Simulation summary

orthorhombic NbCoP in Pnma was studied in r2SCAN+rVV10, where its electronic DOS in a window of about ±0.4 eV centered on the Fermi energy equals 0.682 states/eV per atom.

Within N12, HfSeH2 in R3m is found to have a calculated largest energy gap near the Fermi level of 0.364 eV and a calculated energy gap between occupied and unoccupied states of 0.364 eV.

Neutral N in an interstitial position in trigonal Zr3Pt2PdZn3 in P31m (supercell size: 27 atoms, reference: pure elements) was studied in WC (remark: doubtful: it includes the strain energy of another functional's geometry), where its formation energy E_f equals -1.25 eV.

Within vdW-DF2, a (010)-oriented surface of orthorhombic RuCo2Ni2Al5 in Amm2 (thickness t = 6.0 Å) is found to have a net magnetic moment μ of 0.00 μB/atom.

Bi on the Sb site (next to 3 S and 3 Te) in rhombohedral Sb2S2Te in R3m (substitution level 1/14) was studied in r2SCAN+D3(BJ) (remark: doubtful: the cells may differ in a second way, such as a distortion that only some of them made, so their differences needn't come from the stated change), where its substitution energy E_sub equals -0.57 eV.

The (100) surface of Ca3N2 in C2/m (19.4 Å film) was studied in r²SCAN, where its surface energy σ equals 0.92 J m⁻².

The (11-20) surface of InAl3As2Sb2 in R3m (10.6 Å film) was studied in LDA, where its VBM depth below vacuum equals 5.08 eV.

Neutral interstitial Zn in tetragonal CdZn2Se3 in I-4m2 (supercell size: 30 atoms, reference: pure elements) was studied in HSE (remark: doubtful: it includes the strain energy of another functional's geometry), where its formation energy E_f equals 2.72 eV.

Within r2SCAN+D3(BJ), tetragonal ScRuIn in I4mm is found to have an average volume per atom of 17.8 Å3/atom.

Within HSE, a (110)-oriented surface of tetragonal Mg2ZnN2 in I4/mmm (thickness t = 6.6 Å) is found to have an average nearest-neighbor distance of 1.955 Å, a film thickness (nucleus to nucleus) of 4.908 Å and a minimum atomic pair distance r_min of 1.833 Å.

F on the N site in hexagonal NbMoN2 in P63/mmc (25% F-doped) was studied in TPSS, where its electronic DOS in a window of about ±0.4 eV centered on the Fermi energy equals 0.383 states/eV per atom.

I on the Se site (site 1 of 3) in monoclinic BaYBSe4 in P21/m (substitution level 1/16) was studied in GGA-PBEsol, where its calculated energy gap between occupied and unoccupied states equals 0.207 eV.

Within r2SCAN+SOC, a (001)-oriented surface of tetragonal TiGaAl in I41/amd (thickness t = 18.0 Å) is found to have an E_vac − EF of 4.25 eV.

monoclinic Hf3Se4 in C2/m was studied in SCAN+rVV10 (remark: doubtful: it includes the strain energy of another functional's geometry), where its ΔHf equals -1.30 eV atom⁻¹.

Within r²SCAN, stannite CuZn2InS4 in I-42m is found to have a bulk modulus B0 of 77 GPa.

Within GGA-PBEsol, monoclinic NbVAs2Te2 in C2/c is found to have an average volume per atom of 19.7 Å3/atom.

Hf on the Mo site (8-fold site) in rhombohedral Mo6Cr7 in R-3m (substitution level 1/24) was studied in HSE, where its electronic DOS in a window of about ±0.4 eV centered on the Fermi energy equals 0.695 states/eV per atom.

Ni on the In site in wolframite-type InVO4 in P2/c (substitution level 1/4) was studied in r2SCAN+rVV10, where its net spin magnetization integrated over the cell equals 3 μB and its largest single-site spin moment (m_max) equals 1.909 μB.

Within HSE, a (110)-oriented surface of tetragonal RhNi3Al4 in P4/mmm (thickness t = 4.1 Å) (remark: doubtful) is found to have an electronic DOS in a window of about ±0.2 eV centered on the Fermi energy of 0.483 states/eV per atom.

Within HSE, Ce on the Th site in monoclinic Rb2CaThSe4 in P2/m (substitution level 1/4) is found to have a calculated largest energy gap near the Fermi level of 2.021 eV and a calculated energy gap between occupied and unoccupied states of 2.021 eV.

Within r²SCAN, a (100)-oriented surface of monoclinic Li2MnTeO6 in C2 (thickness t = 4.7 Å) is found to have a CBM depth below vacuum of 4.47 eV.

Sr substituting for Mg (4-fold site) in Mg3BN3 in P4/mmm (1 in 12) was studied in HSE, where its calculated largest energy gap near the Fermi level equals 0.416 eV and its calculated energy gap between occupied and unoccupied states equals 0.416 eV.

In on the Ga site (site 2 of 3) in orthorhombic Ga2AlSb3 in Pmm2 (substitution level 1/8) was studied in HSE, where its substitution energy E_sub equals 0.15 eV.

Ga on the Al site (next to 4 Al and 12 Fe) in trigonal ScFe8Al3 in P3m1 (substitution level 1/9) was studied in PBEsol+DMFT, where its largest lasting magnetic moment of any d shell in the paramagnetic regime equals 1.285 μB and its largest unscreened (instantaneous) d-shell local moment equals 2.131 μB.

A (100)-oriented surface of tetragonal Mg2AgGaSe4 in I-42m (thickness t = 8.9 Å) was studied in HSE, where its VBM depth below vacuum equals 6.45 eV.

Within PET-OMat-S (machine-learned potential), trigonal Sc9Bi3C2N in P-3m1 is found to have an average volume per atom of 18.9 Å3/atom.

rhombohedral NiAuSn6 in R-3 was studied in GGA-PBEsol, where its average volume per atom equals 23.5 Å3/atom.

Within HSE06+D3, a sheet of monoclinic NbOBr2 in C2 (1 ML) is found to have an average nearest-neighbor distance of 2.208 Å, a vertical height h between the lowest and highest atoms of 4.178 Å, an a-axis length of 3.874 Å and a lattice constant b of 6.980 Å.

tetragonal CaMgGa2Al in I-4m2 was studied in PET-OMat-S (machine-learned potential), where its average volume per atom equals 21.3 Å3/atom.

A neutral Li antisite on the Hg site in tetragonal Li2HgBr4 in I-42m (supercell of 35 atoms) was studied in TASK, where its net spin magnetization integrated over the cell equals 0.995 μB and its largest single-site spin moment (m_max) equals 0.127 μB.

A sheet of monoclinic TaMoReS6 in Cm (2 layers thick) was studied in HSE06+D3, where its VBM depth below vacuum equals 5.80 eV.

A neutral Co vacancy in cubic TiNbCo6 in Fm-3m (supercell size: 32 atoms, reference: pure elements) was studied in GGA-PBEsol (remark: doubtful: the cells may be in different spin or electronic states, so their differences needn't come from the stated change), where its formation energy E_f equals 2.19 eV.